Calculated properties

gas-phase dissociation GeH2MeCl⁺ → GeHMeCl + H⁺ | ωB97M-V//ωB97X-D3(BJ) (remark: not checked against measurements) | dissociation energy D_0 6.74 eV
ligand substitution reaction [Ru(NH₃)₅(H₂O)]³⁺ + NH₃ → [Ru(NH₃)₆]³⁺ + H₂O in water | r2SCAN-D4/SMD//B3LYP-D4 with no outer waters (remark: the same calculation in ωB97M-V/SMD missed its lab check; the method's mean absolute error on like measurements is 8.8 log units) | log10 of the complex formation constant at 25 °C 7.7
rhombohedral Al₅Mo (space group R3̄c), r2SCAN-optimized geometry | r2SCAN+SOC + Boltzmann transport with a constant mean free path (remark: the same calculation in r2SCAN missed its lab check) | single-band carrier concentration at 295 K from the absolute value of the mean RH 1.67 ×10²² cm⁻³ | Hall mobility at 295 K divided by the mean free path in nm 1.75 cm2/V·s
oxygen vacancy located in the (100) 180° domain wall of tetragonal PbTiO₃, film lattice parameters a and b pinned to SrTiO₃, defect charge +2, on site (0, 0.5, 0.5) of the non-polar prototype cell, one defect in every 65 Å² of wall plane, wall held planar throughout its motion | r2SCAN+rVV10 (remark: not checked against measurements; uncorrected for its images' field, which can attract the wall) | Eb (wall step through the defect, easier direction) 0.225 eV | energy barrier for the DW to step through the point defect, hard direction of motion 0.433 eV | overall energy barrier for the domain wall to pass the defect, easier direction 0.612 eV | overall migration barrier of the domain wall past the defect in the harder direction 0.613 eV
InGaZnO₄ in the amorphous phase, O atom (bonded to 1 Ga and 3 Zn; to 1 In, 1 Ga and 3 Zn without the defect; 3.18 Å from the defect) at an O vacancy (charge 0; the missing O was bonded to 1 Ga and 3 Zn; nearest metals Zn at 1.7 Å, Zn at 1.8 Å, Ga at 1.8 Å, Zn at 2.6 Å and In at 3.4 Å) | r²SCAN (remark: not checked against measurements; a learned potential made the glass; with the core hole its sign may differ) | initial-state O 1s core-level shift (CLS) from the mean O binding energy in the defect-free film 0.14 eV | O 1s binding energy shift in the initial-state approximation, relative to the same atom without the defect -0.07 eV
gaseous Ir(EtCp)(C2H4), name: (ethylcyclopentadienyl)(ethylene)iridium | binary-encounter-Bethe (BEB) theory on Hartree-Fock orbitals with an ωB97M-V threshold (remark: not checked against measurements; Hartree-Fock's electronic state may differ from DFT's) | total ionisation cross section σ_ion for 50 eV electrons 26.2 Å² | total ionisation cross section σ_ion for 70 eV electrons 27.6 Å² | total ionisation cross section σ_ion for 100 eV electrons 26.8 Å² | total ionisation cross section σ_ion for 200 eV electrons 21.3 Å² | total ionisation cross section σ_ion for 500 eV electrons 12.5 Å² | total ionisation cross section σ_ion for 1000 eV electrons 7.57 Å²
diamond (carbon), Li_C center, defect conc. 1E20/cm³, zero charge, 3 unpaired e⁻ | r2SCAN + T-matrix and Boltzmann transport (remark: this method missed its lab check; leaves out scattering by the defect's spin or reorientation; rough, as an atom is too loosely held to be harmonic) | mean phonon-defect scattering rate τ⁻¹ at 4 THz from the force-constant perturbation VK alone 3.8 ns⁻¹ | mean phonon-defect scattering rate τ⁻¹ at 6 THz from the force-constant perturbation VK alone 9.9 ns⁻¹ | mean phonon-defect scattering rate τ⁻¹ at 8 THz from the force-constant perturbation VK alone 130 ns⁻¹ | mean phonon-defect scattering rate τ⁻¹ at 12 THz from the force-constant perturbation VK alone 44 ns⁻¹ | mean phonon-defect scattering rate τ⁻¹ at 16 THz from the force-constant perturbation VK alone 110 ns⁻¹ | mean phonon-defect scattering rate τ⁻¹ at 24 THz from the force-constant perturbation VK alone 120 ns⁻¹
Ru(CH₃)(CO)(a) → Ru(CO)(a) + CH₃(a) on the ruthenium (0001) surface | RPBE//rev-vdW-DF2 (remark: this method puts whole depositions too far uphill) | reaction energy with each species adsorbed separately 0.26 eV
In₂O₃ in the amorphous phase, In atom (bonded to 6 O at 2.08 to 2.50 Å), defect-free, melt-quenched sample 1 | r²SCAN (remark: such values missed their lab check, which had only other elements; a learned potential made the glass) | C_Q(¹¹⁵In) 198 MHz | quadrupolar asymmetry 0.41
second transition state in the aqueous oxidation of the Si-H bond of SiF3-H by peracetic acid, 3 further explicit waters, etchant at 1 mol/L, multistep oxidation; at this point: H-O forms, Si-H breaks, O-O breaks and H transfer | B3LYP-D4/C-PCM | internuclear distance of the scissile Si–H bond to the leaving group 1.574 Å | absolute value of the imaginary frequency 621 cm⁻¹
threefold-coordinated Si with back bonds to one Ge, one O and one Si near the interface of HfO₂/SiO₂ on Si-strained Si₀.₇₅Ge₀.₂₅(001), 0.6 Å into the Si0.75Ge0.25 from interface 1, the upper (001) face of Si0.75Ge0.25 against SiO2, total charge 0, reaction: Si• + NH3 → Si-NH2 + H | r²SCAN (remark: one path at one site in one model; the bonds that change differ from those named; the released atom ends up bonded, not free; the products have a lower arrangement; only H's modes are counted; not checked against measurements) | ZPE correction to the forward barrier (H) -0.228 eV | zero-point energy contribution to the forward reaction barrier for deuterium -0.161 eV | zero-point energy correction to the reverse barrier for hydrogen -0.075 eV | ZPE(transition state) − ZPE(final state) for deuterium -0.053 eV | change in reaction energy due to zero-point energy, for hydrogen -0.153 eV | ZPE correction to ΔE_rxn with D in place of H -0.109 eV
amorphous SiO₂ after drying, with exposed, strained Si and a free OH coverage of 1.4 per nm², reaction SiH3Me → SiH2Me* + H* (opening one of the surface's Si-O bonds; SiH3Me = methylsilane), 1.45 nm² supercell | ωB97M-V//r2SCAN+rVV10 (remark: r2SCAN+rVV10 missed its lab check on barriers; one patch of a glass that a learned potential made; the slab has a lower form) | transition-state energy relative to the adsorbed state 0.34 eV | transition-state energy referenced to the reactants at infinite separation -0.12 eV
a single Mo adatom on one layer of pseudomorphic Ru on Rh(111) | transition-state theory on PBEsol (remark: not checked against measurements; the added element's arrangement is assumed) | surface-diffusion hop rate per path, lowest-barrier direction, 25 °C 8100 s⁻¹ | surface-diffusion hop rate per path, lowest-barrier direction, 100 °C 420000 s⁻¹ | surface-diffusion hop rate per path, lowest-barrier direction, 250 °C 3.7e+07 s⁻¹ | surface-diffusion hop rate per path, lowest-barrier direction, 400 °C 4.5e+08 s⁻¹
amorphous In-Zn oxide (In:Zn = 2:1), In atom (neighbours O at 2.08, 2.18, 2.22, 2.26 and 2.28 Å; nearest metal In at 3.01 Å; 1.88 Å from the defect) at an O vacancy (charge +1; the missing O was bonded to 3 In; nearest metals In at 1.5 Å, In at 1.9 Å, In at 3.4 Å, Zn at 3.5 Å and In at 3.5 Å) | LAK on r2SCAN geometries (remark: not checked against measurements; a learned potential made the glass; it may ionize in a larger cell; the isotropic part lacks core polarization; this form is never the stable one in HSE06) | A_iso(¹¹⁵In) 781 MHz | ¹¹⁵In HFCC (smallest-magnitude principal component) 732 MHz | principal value of A(¹¹⁵In) with the second-largest magnitude 735 MHz | principal hyperfine parameter Aii of ¹¹⁵In (largest in magnitude) 875 MHz
the gas-phase dissociative ionization e⁻ + Nb(NtBu)(OH)2 → Nb(NtBu)(OH)⁺ + OH + 2 e⁻ | ωB97M-V//ωB97X-D3(BJ) (remark: not checked against measurements) | thermodynamic threshold energy at 0 K 11.65 eV
B2 TiRu, r2SCAN-optimized geometry | r2SCAN+SOC + Boltzmann transport with a constant mean free path (remark: the same calculation in r2SCAN missed its lab check) | single-band carrier concentration at 295 K from the absolute value of the mean RH 2.87 ×10²² cm⁻³ | Hall mobility at 295 K divided by the mean free path in nm 1.31 cm2/V·s